Simulation summary

| Crystal | System | Functional | Remark | Result |
|---|---|---|---|---|
| oxidative addition reaction MoCl4 + SiH4 → MoH(SiH3)Cl4 in the gas phase | - | ωB97X-D3(BJ) | a species has a lower, rearranged form | Si-H distance (broken bond, in the product) 2.12 Å; Si-H Mayer bond order (broken bond, in the product) 0.10; Mo-Si distance (new bond in the product) 2.53 Å; Mo-Si Mayer bond order (new bond in the product) 0.83; Mo-H distance (new bond in the product) 1.63 Å; Mo-H Mayer bond order (new bond in the product) 0.81 |
| intermediate in the aqueous cleavage of the Si-H bond of Si(SiH3)(CH3)(OH)-H (a cluster model of silicon with carbon) by HF | 3 further explicit waters, etchant at 1 mol/L, associative path; at this point: adduct | B3LYP-D4/C-PCM | - | Si-H distance (bond to the leaving group) 1.486 Å; Si-F distance (new bond) 1.924 Å; angle between the new bond and the bond to the leaving group 83 degrees |
| second transition state in the aqueous cleavage of the Si-H bond of Si(OH)2F-H by OH⁻ | 3 further explicit waters, etchant at 1 mol/L, associative path; at this point: Si-H breaks | B3LYP-D4/C-PCM | - | Si-H distance (bond to the leaving group) 2.305 Å; magnitude of the imaginary frequency 368 cm-1 |
| the gas-phase addition RuO4 + SiH4 → RuH(O)3(SiH3O) | - | ωB97X-D3(BJ) | a species has a lower, rearranged form | Si-H distance (broken bond, in the product) 4.26 Å; Si-H Mayer bond order (broken bond, in the product) 0.00; Ru-H distance (new bond in the product) 1.58 Å; Ru-H Mayer bond order (new bond in the product) 0.83; Si-O distance (new bond in the product) 1.67 Å; Si-O Mayer bond order (new bond in the product) 1.00 |